Task: estimate the LDA result for trigonal PbSiN$_2$ [P3m1].
Answer: hole mass (harmonic mean over directions) 0.437 m_e